DFT results

Ru₄CoAu₄ (I4/mmm) (-1.2% (100) biaxial strain) was studied in HSE, where its average DOS within approximately ±0.2 eV of the Fermi level equals 0.486 states/eV per atom, its spin polarisation of the electronic states near the Fermi level equals 9.66 % and its largest on-site spin moment equals 2.528 μB. LaMo₂Si₂C (P4/mmm) was studied in r²SCAN, where its atomic volume equals 16.4 Å3/atom. BaCdPF (P4/nmm) was studied in GGA-PBEsol, where its lowest optical-branch frequency at the BZ center (negative for an imaginary mode) equals 58.85 1/cm. Within HSEsol, URuB₄ (Cmmm) (under uniaxial strain of +2% in the [001] direction) is found to have a theoretical electronic band gap of 0.00 eV. Within B3LYP, Ba2LuRuO6 (Fm-3m) is found to have a theoretical electronic band gap of 2.22 eV. La₂CCl₂ (P3̄m1) was studied in HISS, where its average electron effective mass equals 0.53 m_0. B8P6SbAs (Amm2) (-2.4% uniaxial strain along [001]) was studied in TM, where its average electron effective mass equals 0.30 m_0. VMn₂Ge (P4/mmm) was studied in OFR2, where its average DOS within approximately ±0.2 eV of the Fermi level equals 0.509 states/eV per atom, its average Fermi velocity equals 2.610 10⁵ m/s, its spin polarisation of the electronic states near the Fermi level equals -91.93 % and its largest on-site spin moment equals 0.769 μB. Within v2-sregTM, La₆CoSn₂ (P6̄2m) (+1.5% (0001) biaxial strain) is found to have an average DOS within approximately ±0.2 eV of the Fermi level of 1.387 states/eV per atom. Mo5Pd (P4/mmm) was studied in DFT-LDA, where its theoretical electronic band gap equals 0.00 eV. Within SevenNet-l3i5 (machine-learned potential), Zn₂SnSiO₆ (R3) (remark: without LO-TO splitting) is found to have a highest optical phonon frequency at Γ of 715 1/cm. NaMg₅ (P6/mmm) was studied in GGA-PBEsol, where its second-order elastic constant C33 equals 63.71 GPa, its second-order elastic constant C44 equals 18.63 GPa, its νH equals 0.220, its longitudinal wave speed cL in a polycrystal equals 5.801 km s⁻¹, its aggregate shear-wave velocity VS equals 3.475 km s⁻¹ and its Debye characteristic temperature from elastic data equals 383.4 K.